RhFeCeSi2 (I-4m2)
functional: r2SCAN
ρλ along the worst axis: 33.1 ×10⁻¹⁶ Ω m²

Zr3Rb4Te16 (C2/c)
functional: r²SCAN+rVV10
Te 5p orbital occupancy per atom: 4.3
barycentre of the filled part of the Te 5p band referenced to the valence band edge E_v: -2.28 eV